When the reaction N-H* + Ru(EtCp)2 → N-Ru(EtCp)* + EtCpH (Ru(EtCp)2 = bis(ethylcyclopentadienyl)ruthenium) at a full inhibitor layer of butyltrihydroxysilane (bound by Si(nBu)(OH)3 + NH2* → SiC4H11O3* + NH3; 3.4 per nm²) on a-Si₃N₄ with 4.3 NH₂/nm² and 4.3 NH/nm² (1.16 nm² cell, gas at 10 Pa) is calculated with transition-state theory on r²SCAN+rVV10 (remark: not checked against measurements; from a constrained structure, not a true saddle; its edge-sharing tetrahedra may be unusually reactive; one patch of a glass that a learned potential made; the slab has a lower form; with estimated vibrations), the log10 of the attempt frequency for reaction from the adsorbed state in s⁻¹ at 250 °C is 12.9 and the log10 of the forward rate constant from the adsorbed state (s⁻¹) at 250 °C is -47.4.
When As-substituted 2H-WS₂ (P63/mmc, 2.08% of S replaced, N_As = 7.7×10²⁰ cm⁻³) (bulk layered crystal, periodic array of neutral dopants, at the undoped r2SCAN+rVV10 lattice, no spin-orbit coupling) is calculated with HSE06 on r²SCAN+rVV10 geometries (remark: not checked against measurements), the rigid-band Fermi energy measured downward from the valence band edge of the dopant-free host at matched hole density is 0.454 eV and the DOS at the Fermi level in the rigid-band approximation (undoped host, same hole density) is 2.9e+21 per eV per cm³.
We ran PBE0-D3(BJ)//ωB97X-D3(BJ) on the appearance of As⁺ from gas-phase AsF under electron impact (co-products: F + 2 e⁻) (remark: not checked against measurements; an atom's spin-orbit lowering may be too small) and found that its thermochemical threshold at 0 K is 13.98 eV.
When the first intermediate in the aqueous cleavage of the Sn-O bond of Sn(OH)3-OSi(OH)3 (a cluster model of a silicate of Sn) by HF with H3O⁺ (3 further explicit waters, etchant at 1 mol/L, its parts already together, a path on which the metal first binds the new group; at this point: with the bond whole and a new group other than water on the metal) is calculated with B3LYP-D4/C-PCM, the Sn–O(leaving group) distance is 1.993 Å, the internuclear separation R(Sn–F) of the new bond is 2.018 Å and the angle θ between the newly formed bond and the bond to the leaving group (LG) is 91 °.
When S at the coincidence interface of Ir(111) with Ta-terminated WC-type TaN(0001) (one solute atom per 1.02 nm², matched at 16:13 surface cells, rotated by 13.9°, TaN strained by 2.7% and 2.7%) is calculated with r²SCAN (remark: not checked against measurements; an idealized interface, with no sites tried inside the TaN; the host has moments that may be an artifact; the conductor would break within itself first), the surface segregation energy E_seg^surf relative to substitution in bulk Ir, solute on the Ir fracture surface (negative if bound) is -5.05 eV.
We ran HISS on a Ge3≡Ge• dangling bond near the GeO₂/Ge(001) interface (1.5 Å into the Ge from interface 2, total charge +1, reaction: Ge-H + H on an anion → bare Ge + H2) (remark: one path at one site in one model; the reactants have a lower arrangement; not checked against measurements) and found that its relative energy of the initial configuration (zero: isolated neutral dangling bond + gaseous H₂ + hole at the top of the Ge valence band) is -0.91 eV.
We ran harmonic transition-state theory on optB88-vdW//rev-vdW-DF2 on the fragmentation of cyclo[C(CH₂CH₃)(SiH)CHCHCHCH] into EtCp and SiH (all species adsorbed) on the (100) plane of delta-phase Ni₂Si (Ni termination, axes ordered b < a < c) (remark: the same calculation in rev-vdW-DF2 missed its lab check on barriers) and found that its log10 of the forward rate constant in s⁻¹ at 200 °C is 6.6, its log10 of the forward rate constant in s⁻¹ at 300 °C is 7.9, its log10 of the forward rate constant in s⁻¹ at 400 °C is 8.8 and its base-10 logarithm of the per-site reverse rate constant in s⁻¹ at 300 °C and unit coverages is 5.6.
When the initial uptake of MoCl5 after the inhibitor diethyl disulfide (100 Pa; a layer with a one-molecule gap in each cell wherever it stays) on bare W(110) versus amorphous Si3N4 with 4.3 NH2 and 4.3 NH per nm² (precursor at 10 Pa) is calculated with transition-state theory on rev-vdW-DF2//r²SCAN+rVV10 (no better than guessing on published processes) (remark: this method missed its lab check on sticking probabilities; first steps on ideal surfaces, not a film's selectivity; one patch of a glass that a learned potential made; the slab has a lower form; this approach missed its lab check on selectivity; uptake on Si3N4 may be too high; uptake on W(110) is rough), the log10(R_W(110)/R_Si₃N₄) for uptake at 250 °C is 0.0 and the log10(R_W(110)/R_Si₃N₄) for uptake at 400 °C is 0.5.